Simulation summary

With ωB97M-V/SMD//B3LYP-D4 with no outer waters, we obtain for the aqueous conversion of [Fe(C2H4NO2)3] (distorted octahedral, sextet, ligand bound by 3 amine N and 3 carboxyl O) to [Fe(C2H4NO2)2(C2H5NO2)(OH)] (octahedral, sextet, ligand bound by 2 amine N and 3 carboxyl O, protonated at amine N) (balanced by liquid water; ligand, in any protonation state: glycinate) (remark: not checked against measurements) a standard Gibbs energy change at 25 °C of 22.1 kJ/mol. Calculations on the formation of trigonal-bipyramidal [InBr2(H2O)3]⁺(aq) from octahedral [InBr2(H2O)4]⁺(aq) (both singlets) (water in the balanced reaction taken as liquid) with PBE0-D3(BJ)/SMD//B3LYP-D4 with no outer waters (remark: not checked against measurements) yield a standard Gibbs energy change at 25 °C of 13.4 kJ/mol. Calculations on the aqueous conversion of [WO(C2H3O2)(OH)2(H2O)2] (distorted octahedral, doublet, ligand bound by 1 carboxyl O) to [WO(C2H4O2)(OH)3] (trigonal bipyramidal, doublet, ligand bound by 1 carboxyl O, protonated at carboxyl O) (balanced by liquid water; ligand, in any protonation state: acetate) with ωB97M-V/SMD//B3LYP-D4 with no outer waters (remark: not checked against measurements) yield a standard Gibbs energy change at 25 °C of 11.7 kJ/mol. With ωB97M-V/SMD//B3LYP-D4 with 12 explicit outer waters and a learned potential's vibrations, we obtain for the aqueous conversion of [Ce(NCS)(H2O)7]²⁺ (square antiprismatic, doublet, ligand bound by 1 N) to [Ce(NCS)(H2O)8]²⁺ (capped square antiprismatic, doublet, ligand bound by 1 N) (balanced by liquid water; ligand, in any protonation state: thiocyanate) (remark: not checked against measurements; unsure by about 10 kJ/mol) a standard Gibbs energy change at 25 °C of 18.0 kJ/mol.